Calculated properties

Crystal & Space group & Case & Theory & Remark & Result \\
\hline
Ta & Im3̄m & Ga_Ta at the 71° mixed 1/2⟨111⟩ dislocation, Burgers vector 1/2⟨111⟩, line along ⟨111⟩, glide plane (110), one defect per 8.5 Å of line & PBEsol & - & shortest interatomic distance to Ga in the bulk crystal 2.84 Å; q_Löwdin(Ga), bulk -0.78 e \\
an extra Ga atom in densified amorphous SiO2 & - & charge 0, mean over cells' lowest sites & r2SCAN & this method missed its lab check; the glass is a bond-switching model & nearest-neighbour distance from Ga 2.25 Å \\